monoclinic HfO2 (P21/c), S on O's site next to Si on Hf's site, charge 0, on the O site with 4 Hf at 2.14 to 2.25 Å, atom: S with 1 Si at 2.20 Å, 3 Hf at 2.50 to 2.61 Å and 4 O at 2.66 to 2.84 Å, part of the defect
functional: HSE06 ΔSCF on r2SCAN geometries
remark: such values missed their lab check, which had only other elements
core-level S 2p binding-energy shift (relative to S on O's site at charge 0): 0.64 eV